Calculations on ZrB2 on top of ZnTe (001) with r2SCAN with HSE06 band edges (remark: this method failed a lab check: a barrier's change between two contacts on one III–V crystal; this method failed a lab check: a barrier's change between two nitrides or other such compounds on Si or Ge) yield an electron barrier of 0.87 eV and a hole barrier of 1.09 eV.
With r2SCAN with HSE06 band edges, we obtain for TiSb on top of 4H-SiC (000-1) (remark: this method failed its lab check) an electron barrier of 1.19 eV and a hole barrier of 1.95 eV.
With r2SCAN+rVV10 with HSE06 band edges, we obtain for hexagonal CdSe (10-10) covered by TaMoN (001) (remark: this method failed a lab check: a barrier's change between two metals on one substrate) an electron barrier of -0.11 eV and a hole barrier of 1.57 eV.
Calculations on NbPt2 on top of AlN (10-10) with r2SCAN with HSE06 band edges (remark: this method failed its lab check) yield an electron barrier of 2.84 eV and a hole barrier of 2.76 eV.